| Formula | Symmetry | Method | ΔHf [eV/atom] | observed |
|---|---|---|---|---|
| C10H9ClN2O | P-1, no. 2 | r2SCAN+rVV10 | -0.11 | - |
| SrIn2Sn2 | P-3m1 | r²SCAN | -0.38 | - |
| L21 AlFe2Ti | - | r²SCAN | -0.26 | - |
| Mo2Nb3Pd | P4/mmm, no. 123 | r²SCAN | -0.14 | - |
| BeCl4Na2 | Pnma, no. 62 | r²SCAN | -1.93 | BeCl4Na2 (phase not stated): formation enthalpy = -1324.2 kJ/mol (298 K) |
| EuRbSb | P4/nmm, no. 129 | r2SCAN+rVV10 | -0.92 | - |
| CP3S4Sc8 | R-3m, no. 166 | r²SCAN | -1.84 | - |
| Cs2LiSbCl6 | Fm-3m | r2SCAN+rVV10 | -1.86 | - |
| Al3AuSr2Zn4 | P-4m2, no. 115 | r²SCAN | -0.33 | - |
| Al3Nb2Ru | P6_3/mmc, no. 194 | r²SCAN | -0.54 | - |
| Ge2MnNa4Se6 | C2, no. 5 | r²SCAN | -0.96 | - |
| CoFeRh2 | I-4m2, no. 119 | r²SCAN | -0.03 | - |
| GeNV2 | R-3m, no. 166 | r²SCAN | -0.79 | - |
| C2H12MoN6O4 | P2_1/m, no. 11 | r2SCAN+rVV10 | -0.71 | - |
| Bi2O6TiZn | P4mm, no. 99 | r2SCAN+rVV10 | -1.99 | - |
| LiScGeSe3 | P21/m | r2SCAN+rVV10 | -1.28 | - |
| Pt2ScY2 | P4/mbm, no. 127 | r²SCAN | -1.12 | - |
| Tb7RhI12 | R-3 | r2SCAN+rVV10 | -1.47 | - |
| CeGePd2Si | I4mm, no. 107 | r²SCAN | -0.89 | - |
| HfNi2P2 | P-3m1, no. 164 | r²SCAN | -0.94 | - |
| Br6InNiTl | P312, no. 149 | r2SCAN+U+rVV10 | -0.85 | - |
| Cu2ScZn | Fm-3m, no. 225 | r²SCAN | -0.26 | - |
| Sc2MgAg | P4mm | r²SCAN | -0.13 | - |
| Br5Cs4K | I4/mmm, no. 139 | r2SCAN+rVV10 | -1.99 | - |